r2SCAN on r2SCAN+rVV10 geometries gives a Xe atom (no bond to the surface) of reacted XeF2 (split into Xe (with no bond to the surface), F (on Ge) and F (on Si)) on Si0.5Ge0.5(100) passivated with OH on the Si end and H on the Ge end of every dimer, switching sides from one dimer to the next in the row (coverage 0.82 per nm²) (remark: one random arrangement of the alloy; other products may be lower) an atoms-in-molecules (AIM) charge on Xe in the ground state of 0.02 e, an atoms-in-molecules (AIM) charge on Xe with the core vacancy present and its charge counted of 0.97 e and a gain in QTAIM electron population of the adsorbate due to the core hole (exaggerates the charge transfer) of 0.06.